1. Hf3Ti2Ge3 [P63/mcm], Sn substituting for Ge, 1 in 12: r2SCAN energy of substitution 1.15 eV